r²SCAN+rVV10 predicts that Sc3GaTe6 [Cmc21] has a distance between the nearest gallium and tellurium atoms of 2.59 Å and a distance between the nearest scandium and tellurium atoms of 2.90 Å.
r2SCAN predicts that the Sc3RuSi3 (101) surface [Pnma, No. 62] (top layer Ru, then ScSi) has an azimuthally averaged tensile surface stress of 0.9 N/m.
PBE0 gives Ge on La's site next to interstitial O in hexagonal La2O3 [P-3m1] (remark: some electrons of Ge_La–O_i(-5) may be the host's own; the host may rearrange around Ge_La–O_i(-5)) a pairing energy (energy cost of separating the pair) for Ge_La^{3-} + O_i^{2-} ⇌ (Ge_La–O_i)^{5-} of -0.12 eV.
r²SCAN+rVV10 gives the (132) surface of Cd3TeS2 [Fdd2] (ending in Cd3TeS2 over Cd3TeS2) a surface energy averaged over both terminations of 0.48 J/m² and an average of the principal surface stresses (mean of both faces, tension positive) of 0.2 N/m.
r2SCAN gives the (10-14) surface of Li3SrMnN3 [R-3] (ending in Li (out of LiN) over N (out of LiN) and Li, from the bulk band edges) an E_vac − E_VBM of 2.9 eV.
r2SCAN predicts that the barium calcium tungsten oxide (001) surface [I4/m, No. 87] (top layer half a layer of Ba, then O) has a Ba surface-atom displacement along the outward normal, referenced to the slab center of -0.42 Å.
r²SCAN+U gives BaCrF5 [P2_12_12_1, No. 19] an E above hull of 0.0 meV per atom and a calculated density of 4.83 g/cc.
r²SCAN+rVV10 with HSE06 band edges predicts that aluminum incorporated on the silicon sublattice in ordered SiSe0.5S1.5 [Cm, No. 8] (at the defect's most favorable μ limit) (remark: further charges may be stable) has an E_f(q = 0, E_F = E_VBM) of 0.86 eV and an E_f(q = -1, E_F = E_VBM) of 2.10 eV.
r2SCAN gives the Ru2Si (100) surface [Pnma, No. 62] (top layer Si, then Ru) a work function Φ of 4.8 eV.
r²SCAN with HSE06 band edges predicts that chlorine incorporated on the oxygen sublattice in titanium(IV) oxide(B) [C2/m, No. 12] (Wyckoff 4i, at 0.13 0 0.5 in direct coordinates) (remark: further charges may be stable) has a (+/0) thermodynamic transition level above the valence band edge of 3.93 eV and a (+/0) thermodynamic transition level below the conduction band edge of 0.45 eV.
r2SCAN gives the (0001) surface of Ca2LaCu6 [P6/mmm] (ending in Ca2La over 6 Cu and, on the other side, ending in 6 Cu over Ca2La) a surface energy averaged over both terminations of 1.05 J/m² and an average of the principal surface stresses (mean of both faces, tension positive) of 0.4 N/m.
HSE06 predicts that the ordered Cd0.25Zn0.75S (110) surface [P-43m, No. 215] (top layer S, then 2 Zn, from the bulk band edges) has an E_vac − E_VBM of 6.8 eV.
HSE06 predicts that the ordered Mg0.5Cd0.5Te (100) surface [P-4m2, No. 115] (top layer half a layer of CdTe, then MgTe, from the bulk band edges) has an electron affinity (EA) of 3.8 eV.
r²SCAN+rVV10 predicts that the In3Se2 (101) surface [Fdd2, No. 43] (top layer In, then Se, half a layer of In and Se) has a work function Φ of 4.3 eV.
r²SCAN with HSE06 band edges predicts that an oxygen monovacancy in Bi2O2(SO4) [C2/c, No. 15] (Wyckoff position 8f (0.25, 0.47, 0.62)) (remark: further charges may be stable) has an emission bandwidth at room temperature for hole capture by a center of charge 0 of 0.54 eV.
r2SCAN gives the LaNiSi (001) surface [I4_1md, No. 109] (top layer La, then Si and, on the other side, top layer Ni, then Si) a surface energy averaged over both terminations of 1.43 J/m² and an average of the principal surface stresses (mean of both faces, tension positive) of 0.2 N/m.
r²SCAN with HSE06 band edges predicts that Co on Sc's site in Sc4C3 [I-43d] (remark: further charges may be stable) has a number of unpaired spins in charge state 0 of 4, a number of unpaired spins in charge state -1 of 3 and a number of unpaired spins in charge state -2 of 2.
r²SCAN+rVV10 gives beta-platinous iodide a ΔH_f of -0.2 eV/atom. In the lab, PtI2 (phase not stated) shows a formation enthalpy of -16.7 kJ/mol (298 K).
HSE06 gives the (11-1) facet of MnO(SO4) [C2/c, No. 15] (top layer O, then O and O, from the bulk band edges) an E_vac − E_VBM of 9.5 eV.
r²SCAN with HSE06 band edges gives chlorine incorporated on the oxygen sublattice in Ca2TiO4 [Pnma, No. 62] (Wyckoff 8d, x = 0.16, y = 0.54, z = 0.28) a number of unpaired spins in charge state +1 of 0.00, a number of unpaired spins in charge state 0 of 1 and a number of unpaired spins in charge state -1 of 0.00.
DD-RSH-CAM predicts that a nitrogen monovacancy in SrTiN2 [P4/nmm, No. 129] (Wyckoff position 2a (0.75, 0.25, 0)) has a (3+/2+) thermodynamic transition level above the valence band edge of 0.66 eV, a (3+/2+) thermodynamic transition level below the conduction band edge of 1.68 eV, a (2+/+) thermodynamic transition level above the valence band edge of 1.11 eV and a (2+/+) thermodynamic transition level below the conduction band edge of 1.23 eV.
r²SCAN+rVV10 predicts that the TaWTe4 (100) surface [Cm, No. 8] (top layer Te, then Te and Ta) has a work function Φ of 5.1 eV.
r²SCAN with HSE06 band edges gives Cl on O's site in Mg2(SeO3)F2 [Pnma] (site 4c at 0.16 0.25 0.1, in the growth that favours it most) an E_f(q = +1, E_F = E_VBM) of -0.95 eV, an E_f(q = 0, E_F = E_VBM) of 2.12 eV and an E_f(q = -1, E_F = E_VBM) of 6.45 eV.
r²SCAN+rVV10 gives CdZnSe2 [Cm] an E above hull of 10 meV per atom, an atomisation energy per atom of 2.87 eV/atom and a calculated density of 5.53 g/cc.
r²SCAN+U predicts that lanthanum orthochromite [Pnma, No. 62] has a net magnetic moment μ of 0.0 Bohr magnetons per atom.
r²SCAN+rVV10 with HSE06 band edges gives an interstitial hydrogen atom in BaYCuTe3 [Cmcm, No. 63] a number of unpaired spins in charge state +1 of 0.00, a number of unpaired spins in charge state 0 of 1 and a number of unpaired spins in charge state -1 of 0.00.
HSE06 gives chlorine incorporated on the oxygen sublattice in dolomite calcium magnesium dicarbonate a (+/0) thermodynamic transition level above the valence band edge of 4.47 eV, a (+/0) thermodynamic transition level below the conduction band edge of 2.74 eV, a (0/−) thermodynamic transition level above the valence band edge of 4.64 eV and a (0/−) thermodynamic transition level below the conduction band edge of 2.57 eV.
r2SCAN gives a configurationally random alloy of LaY0.25Pd0.75O3 [Pnma, No. 62] an energy of mixing of 17.4 meV per atom, a ΔH_mix/[x(1 − x)] of 0.463 eV per shared site, a net spin magnetic moment per atom of 0.05 Bohr magnetons per atom, a calculated density of 7.05 g/cc and a relative volume deviation from Vegard's law of 0.5 %.
r²SCAN with HSE06 band edges predicts that nitrogen incorporated on the sulfur sublattice in β-diindium trisulfide (16h position, fractional coordinates 0, 0.01, 0.75) has a (3+/2+) thermodynamic transition level above the valence band edge of 0.71 eV and a (3+/2+) thermodynamic transition level below the conduction band edge of 1.16 eV.
HSE06 gives a zinc–zinc defect pair (Zn_Cu–Zn_Cu) in cuprite red copper oxide (remark: the host may rearrange around Zn_Cu–Zn_Cu(-1)) a net magnetic moment of the defect with charge -1 of 1 Bohr magnetons.
r²SCAN with HSE06 band edges predicts that a tellurium monovacancy in Sc6TeO12 [R-3, No. 148] (remark: further charges may be stable) has a 0–0 transition energy for electron capture starting from charge state -5 of 2.51 eV, a lattice relaxation energy for electron capture by the -5 charge state of 1.17 eV, a ⟨ħω⟩ (e⁻ capture, initial q = -5) of 57 meV, a lower bound on the HR factor for electron capture at charge -5 of 20.5, a classical barrier for electron capture by multiphonon emission at a center of charge -5 of 0.38 eV and a vertical emission energy for radiative electron capture by the -5 state of 1.34 eV.
r2SCAN predicts that the orthorhombic yttrium barium cuprate (010) surface (top layer Ba2YO3, then Cu3O4 and, on the other side, top layer Cu3O4, then Ba2YO3) has a surface energy averaged over both terminations of 1.14 J/m² and an average of the principal surface stresses (mean of both faces, tension positive) of 2.4 N/m.